Calculated properties

We ran AM05 on the corundum-type gallium(III) oxide(0001) surface (4.5-Å-thick slab) and found that its electron affinity χ is 3.63 eV. Experimentally, Ga2O3 (C2/m) has an electron affinity of 4 eV (approximate).
When the (001) surface of rutile GeO2 (P42/mnm) (7.3 Å film) is calculated with HSE06@PBE, the electron affinity χ is 6.48 eV.
We ran PBEsol on the monoclinic ordered Sc$_{0.25}$In$_{0.5}$Al$_{0.25}$N(010) surface (#8) (5.1-Å-thick slab) and found that its electron affinity χ is 3.91 eV.
When the (100) surface of In4GaSb5 (Imm2) (6.8 Å film) is calculated with r2SCAN, the electron affinity χ is 4.46 eV.
We ran r2SCAN on a freestanding sheet of ordered W$_{0.5}$Mo$_{0.5}$Se$_{0.5}$STe$_{0.5}$ (remark: doubtful) and found that its electron affinity χ is 4.56 eV.
We ran LDA on the orthorhombic ordered Ge$_{0.5}$Si$_{0.5}$O$_{2}$(010) surface (#65) (9.2-Å-thick slab) and found that its electron affinity χ is 5.90 eV.
We ran LDA on the 2H-silicon carbide(10$\bar{1}$0) surface (#186) (H-terminated 10.7 Å slab) and found that its electron affinity χ is 2.24 eV.
We ran PBE on the orthorhombic magnesium orthostannate(100) surface (#55) (10.4-Å-thick slab) and found that its electron affinity χ is 4.77 eV.
When the (001) surface of YNbO4 (P2/c) (5.3 Å film) is calculated with PBE, the electron affinity χ is 3.21 eV.
We ran r²SCAN+D4 on a sheet of BeCl2 (P-3m1) (3 layers) and found that its electron affinity χ is 1.47 eV.
We ran PBE+D3(BJ) on the (11-20) surface of BaPbH6 (R-3m) (7.2 Å film) and found that its electron affinity χ is 4.14 eV.
We ran LDA on the (111) surface of C (Fd-3m) (8.2 Å film, hydrogen-capped) and found that its electron affinity χ is 1.07 eV.
When the (010) surface of monoclinic GaAl$_{2}$Sb$_{3}$ (gallium aluminum antimonide) (#8) (13.0-Å-thick slab) is calculated with PBE, the electron affinity χ is 4.08 eV.
We ran PBE on the rutile tin dioxide(100) surface (#136) (7.2-Å-thick slab) and found that its electron affinity χ is 6.41 eV. In the lab, SnO2 (P42/mnm) shows an electron affinity of 4.8 eV.
We ran revPBE on a freestanding sheet of trigonal HfSSe (#156) (1L) (remark: doubtful) and found that its electron affinity χ is 4.96 eV.
We ran HSE03 on the (11-20) surface of Pb4SnS2Te3 (R-3m) (4.4 Å film) and found that its electron affinity χ is 3.37 eV.